DFT results

Task: estimate the PBEsol result for tetragonal Nb-Pd compound Nb<sub>2</sub>Pd (P4/nmm, no. 129) (2 GPa).
Answer: mean atomic volume 16 Å³/atom

Task: estimate the HSE06 result for rhombohedral ScGaF<sub>6</sub> (scandium gallium fluoride) (R-3, no. 148).
Answer: calculated E<sub>gap</sub> 9.2 eV

Q: What does PBEsol give for orthorhombic GaIn<sub>2</sub>BP<sub>4</sub> (Amm2, no. 38)?
A: The ΔH<sub>f</sub> is -0.1 eV atom⁻¹.

Task: estimate the PBEsol result for hexagonal Mg-La-Cu compound MgLaCu<sub>2</sub> (P6<sub>3</sub>/mmc, no. 194).
Answer: elastic constant C<sub>33</sub> 69.79 GPa, elastic constant C<sub>44</sub> 31.43 GPa, Poisson's ratio ν<sub>H</sub> in the Hill approximation 0.362, aggregate compressional wave velocity V<sub>P</sub> 3.924 km/s, polycrystalline transverse sound velocity 1.823 km/s and Θ<sub>D</sub> (elastic) 225.4 K

Task: estimate the M06-SX result for NiZrO3 (R-3).
Answer: largest atomic spin magnetic moment 1.766 μ_B

Q: What does HSE06 give for monoclinic ordered Ga<sub>0.25</sub>Al<sub>0.75</sub>As<sub>0.75</sub>Sb<sub>0.25</sub> (Cm, no. 8) (biaxially strained by -1% in the (100) plane)?
A: The calculated E<sub>gap</sub> is 1.4 eV.

Q: What does r2SCAN0 give for rhombohedral MgYScHfO<sub>6</sub> (R3, no. 146)?
A: The calculated E<sub>gap</sub> is 7.5 eV.

Task: estimate the PET-MAD-S 1.6 (machine-learned potential) result for monoclinic ordered Hf<sub>0.5</sub>Zr<sub>0.5</sub>MoSi (Cm, no. 8).
Answer: lowest Γ-point phonon frequency excluding acoustic modes (imaginary reported as negative) 134.0 cm⁻¹

Task: estimate the r²SCAN result for rhombohedral NaYBi<sub>2</sub>O<sub>6</sub> (sodium yttrium bismuth oxide) (R3, no. 146).
Answer: mean atomic volume 15 Å³/atom

Task: estimate the HSE06 result for tetragonal Na<sub>2</sub>Ba<sub>2</sub>BiSb (sodium barium bismuth antimonide) (P-4m2, no. 115).
Answer: calculated E<sub>gap</sub> 1.5 eV

Task: estimate the PBEsol result for TlMgBiBr6 (P312).
Answer: Θ<sub>D</sub> (elastic) 114.1 K

Q: What does r²SCAN give for monoclinic Ti<sub>2</sub>S<sub>3</sub> (titanium sulfide) (C2/m, no. 12)?
A: The average of the 6 shortest interatomic distances from the Ti site is 2.448 Å.

Task: estimate the HSE06 result for rhombohedral LiInSeTe (R3m, no. 160).
Answer: calculated E<sub>gap</sub> 1.8 eV

Task: estimate the r²SCAN result for tetragonal Ru-Rh compound RuRh (P4/mmm, no. 123).
Answer: mean atomic volume 14 Å³/atom

Task: estimate the PET-MAD-S 1.6 (machine-learned potential) result for monoclinic RbCdIrBr<sub>4</sub>Cl<sub>2</sub> (C2, no. 5).
Answer: mean atomic volume 33 Å³/atom

Q: What does DD-RSH-CAM give for InGa3S4Te2 (P1)?
A: The calculated E<sub>gap</sub> is 2.8 eV.

Task: estimate the PBEsol+SOC result for cubic Rh-Cu-Ga compound Rh<sub>2</sub>CuGa (Fm-3m, no. 225).
Answer: mean density of states in a window of roughly ±0.2 eV centred on E<sub>F</sub> 1.044 states/eV per atom and ⟨v<sub>F</sub>⟩ 3.257 10⁵ m/s

Task: estimate the BLYP+D3(BJ) result for rhombohedral GaAlNP (R3m, no. 160).
Answer: ΔH<sub>f</sub> -0.6 eV atom⁻¹

Q: What does HSE06 give for AcAg2BS4 (I222) (-3.6% uniaxial strain along [100]) (remark: doubtful)?
A: The energy difference ΔE with respect to the unstrained lattice is 6.583 meV/atom and the uniaxial normal stress (compression negative) is -2.841 GPa.

Task: estimate the PBEsol result for RbNaCdTe2 (I-4m2).
Answer: elastic constant C<sub>13</sub> 10.08 GPa, elastic constant C<sub>33</sub> 30.19 GPa, elastic constant C<sub>44</sub> 4.98 GPa, Poisson's ratio ν<sub>H</sub> in the Hill approximation 0.303, aggregate compressional wave velocity V<sub>P</sub> 2.517 km/s and polycrystalline transverse sound velocity 1.337 km/s

Task: estimate the PET-MAD-S 1.6 (machine-learned potential) result for TiZrSn2As2 (P4mm).
Answer: Hill shear modulus 32.72 GPa, E<sub>Hill</sub> 88.65 GPa, elastic constant C<sub>11</sub> 168.4 GPa, elastic constant C<sub>12</sub> 96.94 GPa, elastic constant C<sub>13</sub> 56.51 GPa and elastic constant C<sub>33</sub> 163.5 GPa

Q: What does LDA give for CuAuSn (P42/mmc)?
A: The calculated E<sub>gap</sub> is 0.0 eV.

Task: estimate the PBEsol result for tetragonal ordered Mg<sub>0.5</sub>Hg<sub>0.25</sub>Zn<sub>0.25</sub>Se (P-4m2, no. 115).
Answer: electron band mass 0.11 m_e

Task: estimate the PBEsol result for tetragonal Ru-Ir-Ni-Al compound Ru<sub>2</sub>IrNi<sub>2</sub>Al<sub>5</sub> (P4mm, no. 99) (uniaxial [100] strain of +1.5%).
Answer: EPC constant λ 0.264 and conduction-electron mean free path at 300 K 11.60 nm